compound & space group & method & remark & result \\
\hline
Ni2AgCuAl2 & Amm2, #38 & MACE-MPA-0 (machine-learned potential) & without LO-TO splitting & highest Γ-point phonon frequency 355 cm-1 \\
SrTaNO2 & C2/m & PET-MAD-S 1.6 (machine-learned potential) & - & Voigt–Reuss–Hill shear modulus 104.8 GPa; Hill Young's modulus E_H 259.3 GPa; VRH Poisson's ratio 0.237; polycrystalline longitudinal sound velocity 6.193 km/s; shear sound speed (polycrystalline) 3.637 km/s; elastic Debye temperature θ_D 508.1 K \\
ScInN2 & R-3m & HSE03 & - & theoretical bandgap energy 2.9 eV \\
Ca2AuAlO4 & P4/mmm, #123 & MACE-MPA-0 (machine-learned potential) & - & formation energy from the elements -2.0 eV per atom \\